Calculations on Ba2In4Ga3Bi in P-4m2 with DFT (r2SCAN) yield a ΔEf of -0.44 eV atom⁻¹.
Calculations on MnAuF6 in C2/c, No. 15 with r²SCAN+U yield an EFG tensor eigenvalue Vzz for Mn of 2.04 ×10²¹ V/m², an EFG asymmetry parameter η at the Mn site of 0.15, an abs(CQ) for Mn of 16.3 MHz and a position of the highest-frequency peak in the manganese NQR spectrum of 4.87 MHz.
With DFT (r2SCAN), we obtain for SrNiPdSn2 in I-4m2, No. 119 a colour parameter L* of 73, a redness (a*) of -1, a CIELAB b* (+ yellow, − blue) of 0.00 and a CIELAB chroma C* of 1.
With r²SCAN+rVV10, we obtain for AgAsS2 in P21/c, No. 14 a NN As–S separation of 2.24 angstrom and a NN Ag–S separation of 2.37 angstrom.
Calculations on Sc4C2F3 in P-3m1 with r²SCAN+rVV10 yield a Sc 3d partial density of states at the Fermi level per eV per Sc atom of 0.58, a C 2p partial density of states at the Fermi level per eV per C atom of 0.047 and a F 2p partial density of states at the Fermi level per eV per F atom of 0.032.
Calculations on In3Sn in Immm with DFT (r2SCAN) yield a 400–700 nm absorption cross section per volume of a sphere in water in the small-particle limit of 4.0 μm²/μm³ and a 700–1350 nm absorption cross section per volume of a sphere in water in the small-particle limit of 0.94 μm²/μm³.
With DFT (r2SCAN), we obtain for HfNbN2 in Pbcm an ε1 at 633 nm of 10 and an ε″(633 nm) of 11.
With DFT (r2SCAN), we obtain for Ba2Nb2O7 in Cmc21 a conduction-band effective mass along a of 0.75 m_0, an electron effective mass me* along the c direction of 3.3 m_0 and an electron effective mass along b of 7.2 m_0.
Calculations on Nb2Pt3 in Immm, No. 71 with DFT (r2SCAN) yield an ε1 at 633 nm of 1.8 and an ε″(633 nm) of 22.
Calculations on Ba4CaInAl5 in P-6m2 with DFT (r2SCAN) yield a mean Bader basin volume V_Bader of Ba of 30.4 Å3, a mean Bader basin volume V_Bader of Ca of 19.1 Å3, a mean Bader basin volume V_Bader of In of 62.8 Å3 and a mean Bader basin volume V_Bader of Al of 28.2 Å3.
Calculations on SrAg2Ta2O7 in Immm, No. 71 with r²SCAN + spin-orbit coupling yield a valence-band spin splitting of 0.00 meV, a coefficient α of the SOC-induced valence-band spin splitting of 0.00 eV Å, a spin splitting of the conduction band of 0.00 meV and a conduction-band spin-splitting coefficient α of 0.00 eV Å.
With r²SCAN+rVV10, we obtain for Cs2RuO3 in P-62c, No. 190 a mean Bader basin volume V_Bader of Cs of 38.2 Å3, a mean Bader basin volume V_Bader of Ru of 25.0 Å3 and a mean Bader basin volume V_Bader of O of 19.5 Å3.
With hybrid DFT (HSE06), we obtain for AgGeTeO6 in C2/c, No. 15 a largest unsigned sphere-projected magnetic moment among silver sites of 0.56 Bohr magnetons.
With DFT (r2SCAN), we obtain for Sc2AuZn in P4/mmm, No. 123 a ΔEf of -0.65 eV atom⁻¹.
With hybrid DFT (HSE06), we obtain for C13H19NO in Cc, No. 9 a calculated bandgap of 5.73 eV.
Calculations on SrY2Si3O10 in P21/m with DFT (r2SCAN) yield a mass per unit volume of 4.01 g cm⁻³.
Calculations on TiFe14Ga in Cmmm, No. 65 with DFT (r2SCAN) yield an EFG tensor eigenvalue Vzz for Ti of 2.89 ×10²¹ V/m², an EFG asymmetry parameter η at the Ti site of 0.22, an abs(CQ) for Ti of 17.3 MHz, a position of the highest-frequency peak in the titanium NQR spectrum of 3.68 MHz, an EFG tensor eigenvalue Vzz for Ga of 1.72 ×10²¹ V/m² and an EFG asymmetry parameter η at the Ga site of 0.70.
With r²SCAN+rVV10, we obtain for HfMo2O8 in P-31c, No. 163 an in-plane electron effective mass m*ab of 0.79 m_0 and an electron effective mass me* along the c direction of 7.2 m_0.
With DFT (r2SCAN), we obtain for Sc5Cu2Sb in I4/mcm, No. 140 an unscreened plasma frequency of 1.92 eV, a square root of the mean-square Fermi velocity of 1.59 ×10⁵ m/s, a product of electrical resistivity ρ and carrier mean free path λ of 23.7 ×10⁻¹⁶ Ω m², an ωp,min of 1.66 eV, a maximum Drude plasma frequency of 2.37 eV and a ρλ along the most favorable axis of 17.2 ×10⁻¹⁶ Ω m².
Calculations on RuBiSb in P21/c with DFT (r2SCAN) yield a stiffness coefficient c44 of 108 GPa, a stiffness coefficient c55 of 84.0 GPa, a stiffness coefficient c66 of 43.7 GPa, a stiffness coefficient c15 of -0.4 GPa, a stiffness coefficient c25 of 0.0 GPa and a stiffness coefficient c35 of -0.5 GPa.
Calculations on Sc2Zr2CBi2 in I4/mmm, No. 139 with DFT (r2SCAN) yield a wavelength of the dip in reflectivity of 700 nm and a R at the reflectance dip of 36 %.
Calculations on SrCaAg2Zn2 in P-3m1, No. 164 with DFT (r2SCAN) yield a DOS(EF) of 0.52 per eV per atom.
Calculations on HfCuGeAs in P4/nmm, No. 129 with DFT (r2SCAN) yield a NN Cu–As separation of 2.51 angstrom, a nearest-neighbour Ge–Ge distance of 2.61 angstrom and a NN Hf–As separation of 2.77 angstrom.
Calculations on RbLaCuO3 in C2/m, No. 12 with DFT (r2SCAN) yield an energy offset ΔE to the next same-spin valence band of 0.00 eV.